At the PBEsol level, a lone rhenium adatom on the graphene surface (remark: the same calculation in r2SCAN+rVV10 missed its lab check on barriers; assumes that the spin changes freely along the path; functionals disagree on its spin) shows a surface migration energy by the hopping mechanism, easiest direction of 0.520 eV.
At the rev-vdW-DF2 level, an isolated Ti adatom on clean wurtzite ZnO(10-10) (remark: the same calculation in r2SCAN+rVV10 missed its lab check on barriers; a lower site may have been missed; the adatom is metastable, as it's lower once it enters or rearranges the surface; it may sink or react before it hops) shows a surface migration energy by the hopping mechanism, easiest direction of 1.251 eV.
According to r2SCAN+rVV10, an isolated Mn adatom on Cu(111) under 3% biaxial tensile strain (remark: not checked against measurements) has a surface migration energy by the hopping mechanism, easiest direction of 0.030 eV.
According to HSE06//r2SCAN+rVV10, Pd_1 on monolayer MoTe2 (remark: the same calculation in r2SCAN+rVV10 missed its lab check on barriers) has a surface migration energy by the hopping mechanism, easiest direction of 0.396 eV.
At the r2SCAN+rVV10 level, a single Ag adatom on Ti(0001) under 3% of biaxial tension (remark: not checked against measurements) shows a surface migration energy by the hopping mechanism, easiest direction of 0.057 eV.
At the RPBE level, a single W adatom on one layer of pseudomorphic Mo on Ta(110) (remark: not checked against measurements; the added element's arrangement is assumed) shows a surface migration energy by the hopping mechanism, easiest direction of 0.717 eV and an exchange-mechanism migration barrier of the adatom at the surface of 1.060 eV.
According to PBEsol, Cr_1 on clean MgO(100) (remark: the same calculation in r2SCAN+rVV10 missed its lab check on barriers) has a surface migration energy by the hopping mechanism, easiest direction of 0.245 eV.
At the HSE06//r2SCAN+rVV10 level, a single Fe adatom on Si(111), with one Cl on each top Si atom (remark: the same calculation in r2SCAN+rVV10 missed its lab check on barriers; the adatom is metastable, as it's lower once it enters or rearranges the surface; it may sink or react before it hops) shows a surface migration energy by the hopping mechanism, easiest direction of 0.632 eV.